Computed values

According to PBEsol, ZrGeO4 (I41/a) (at 5 GPa) has a C33 of 362.2 GPa, a C44 of 80.98 GPa, a ν_VRH of 0.327, a polycrystalline longitudinal sound velocity of 7.776 km s⁻¹, a transverse elastic wave velocity in the polycrystal of 3.945 km s⁻¹ and a Debye temperature from elastic wave velocities of 607.4 K.
At the PBEsol level, Nb₂IrCu (P4/mmm) shows an incompressibility of 215 GPa.
According to GFN1-xTB (tight binding), W (Pm-3n) (remark: without LO-TO splitting) has a highest-frequency Γ mode without LO–TO splitting of 376 cm-1.
At the r2SCAN level, Sn₃SSe₃Te₂ (P3m1) (on the lattice of Pt3SSe3Te2) shows a DOS near E_F (about ±0.2 eV) of 0.250 states/eV per atom.
According to PET-OMAD-S (machine-learned potential), V4ZnC2P (P-6m2) has a lowest optical-branch frequency at the BZ center (negative for an imaginary mode) of 109.8 cm-1.
According to r2SCAN, Cu₅In (R32) has a c-axis resistivity–mean free path product of 7.565 10⁻¹⁶ Ω m².
According to MS2, MgSc₂ZrO (P4/mmm) has a ΔH_f of -1.20 eV/atom.
According to HSE06, ZrAuIn (P6₃mc) has a DOS near E_F (about ±0.2 eV) of 0.218 states/eV per atom, a shear modulus (VRH average) of 56.57 GPa, a modulus of elasticity (Hill average) of 144.6 GPa, a C11 of 213.6 GPa, a C12 of 102.0 GPa and a C13 of 65.47 GPa.
According to r2SCAN, ordered AgScS₁.₅Se₀.₅ (C2) has an atomic volume of 25.0 Å³ per atom.
At the OFR2 level, PbAgO₂ (P4/mmm) shows a DOS near E_F (about ±0.2 eV) of 0.238 states/eV per atom and an average Fermi velocity of 6.440 10⁵ m/s.
At the r2SCAN level, FrRuF₆ (R-3) (remark: without LO-TO splitting) shows a highest-frequency Γ mode without LO–TO splitting of 647 cm-1.
At the r²SCAN+rVV10 level, Tl₂BaSn₂Te₄ (C2/m) (-3% uniaxial strain along [010]) shows a total energy per atom referenced to zero strain of 4.431 meV per atom and an applied uniaxial stress (σ > 0 for tension) of -1.347 GPa.
According to r2SCAN, ordered Mg₀.₄Hg₀.₂Zn₀.₄Se (R3m) has a reciprocal of the direction-averaged inverse hole effective mass of 0.351 m0.
At the PET-MAD-S 1.6 (machine-learned potential) level, LaIrAl₆ (P4/mmm) shows a shear modulus (VRH average) of 57.62 GPa, a modulus of elasticity (Hill average) of 143.6 GPa, a C11 of 176.6 GPa, a C12 of 39.95 GPa, a C13 of 63.38 GPa and a C33 of 160.8 GPa.
According to PET-MAD-S 1.6+D3(BJ) (machine-learned potential), TiSnS4 (I-4) has a shear modulus (VRH average) of 12.80 GPa, a modulus of elasticity (Hill average) of 31.74 GPa, a C11 of 29.72 GPa, a C12 of 7.09 GPa, a C13 of 20.98 GPa and a C33 of 45.08 GPa.
According to HSE06, BaC₂ (C2/c) has a calculated minimum direct energy gap of 3.590 eV.
At the PBEsol level, LaZnAl (Imm2) (-2% biaxial strain in the (001) plane) shows a DOS near E_F (about ±0.2 eV) of 0.581 states/eV per atom, a total energy per atom referenced to zero strain of 6.677 meV per atom and an avg. in-plane stress (+ = tension) of -2.322 GPa.
According to PET-OMat-S (machine-learned potential), AgIrZn₂ (I-4m2) has a lowest optical-branch frequency at the BZ center (negative for an imaginary mode) of 91.54 cm-1.
At the optB88-vdW level, Ga3AlSbAs3 (P3m1) shows a C44 of 29.03 GPa, a ν_VRH of 0.240, an empirically predicted hardness H_V of 5.270 GPa, a polycrystalline longitudinal sound velocity of 4.642 km s⁻¹, a transverse elastic wave velocity in the polycrystal of 2.715 km s⁻¹ and a Debye temperature from elastic wave velocities of 304.4 K.
At the vdW-DF-cx level, Pt₃Te₅Se (R3) (remark: doubtful) shows a DOS near E_F (about ±0.2 eV) of 0.418 states/eV per atom.
At the r²SCAN+D3(BJ)-ATM level, ordered In₀.₂Ga₀.₂Al₀.₆P (Imm2) (+1% biaxial strain in the (001) plane) shows a lowest optical-branch frequency at the BZ center (negative for an imaginary mode) of 69.11 cm-1, an average ε_∞ of 8.143 and a mean long-wavelength refractive index of 2.854.
According to r²SCAN+D3(BJ), RbCd₂BO₃BrCl (R3) has a ΔH_f of -1.85 eV/atom.
At the HSE06 level, Ge₃SeTe₂ (P3m1) shows a calculated minimum direct energy gap of 0.986 eV.
At the r²SCAN+D3(BJ) level, FrRbK₂OI₂ (I4mm) shows an atomic volume of 38.6 Å³ per atom.